- WF3 [C2/m], +1.6% equibiaxial strain in (001): r2SCAN+rVV10 distance from W to its farthest first-shell neighbor 2.063 Å, relative change in the (001) interplanar spacing -0.894 %